DFT results

formula	case	theory	remark	electron affinity [eV]
Bi3Sb3SeS2Te6	freestanding sheet, isotropic in-plane strain of +0.8%	LDA	doubtful	4.46
InScSe3	freestanding sheet	r²SCAN+SOC	doubtful	4.63
Ga3Se2S	freestanding sheet	GGA-PBEsol	doubtful	3.57
Pb3SO6	sheet	LDA	-	3.46
BiSbSe3	freestanding sheet	r²SCAN	-	4.91
WTe2	sheet, -0.8% uniaxial strain in its plane, at right angles to a shortest lattice vector	GGA-PBEsol	-	3.48
SrPbPBr	freestanding sheet	PBE0@PBE	doubtful	4.22
GST124	freestanding sheet	GGA-PBEsol	doubtful	4.20
InGaSe2	sheet, on the lattice of InGaS2	HSE06@PBE	doubtful	3.62
lead(II) oxide	freestanding sheet, isotropic in-plane strain of +0.5%	HSE06@PBE	-	1.95
SnSSe	freestanding sheet, isotropic in-plane strain of +1%	RPBE+D3+SOC	doubtful	5.21
copper(I) iodide	freestanding sheet, uniaxial ΔL/L0 = +3% along the in-plane direction orthogonal to a shortest lattice vector	HSEsol	-	2.45
PbSnI6	freestanding sheet	LDA	-	5.54
ZrSn2S6	freestanding sheet, isotropic in-plane strain of -0.5%	GGA-PBE	-	5.71
HfZrS2Se2	freestanding sheet, isotropic in-plane strain of -0.75%	GGA-PBE	-	5.20
germanium selenide	freestanding sheet	rSCAN	doubtful: it relaxed to a cell whose proportions differ from the given one's by over 8%	3.37
Hg2CrO4	freestanding sheet, using the Hg2MoO4 cell parameters	r²SCAN	doubtful	5.58
GeBi2Te4	freestanding sheet	MS2	doubtful	4.78
BiSb3Te6	freestanding sheet, isotropic in-plane strain of +3%	HSE06@PBE	-	4.52
bismuth telluride	freestanding sheet	HSE06@PBE	-	4.17
WSeTe	sheet	r²SCAN	doubtful	3.11
WMoSe4	freestanding sheet, isotropic in-plane strain of -0.8%	GGA-PBE	-	3.66
NaSbSeTe	freestanding sheet	RPBE	-	4.24
AlGa2Sb3S9	freestanding sheet	GGA-PBE	doubtful	4.87